Computed values

| Compound | Space group | System | Functional | Total spin magnetic moment of the cell [μB] | Largest single-site spin moment (m$_{max}$) [μB] |
|---|---|---|---|---|---|
| Na2ScCrO4 | P2/m | Sn substituting for Cr, 1 in 4 | r²SCAN+rVV10 | 8 | 2.596 |
| scheelite-type BaWO4 | I41/a | Ru substituting for W, 1 in 4 | DFT-PBEsol | 2 | 0.863 |
| MgHgS$_{2}$ | Pmc2$_{1}$ | neutral magnesium monovacancy, 32-atom cell | DFT-r2SCAN | 1.947 | 0.204 |
| quadruple perovskite CaCu$_{3}$Mn$_{4}$O$_{12}$ | Im$\bar{3}$ | iron on the manganese site, 12.5% Fe | DFT-r2SCAN | 31 | 3.835 |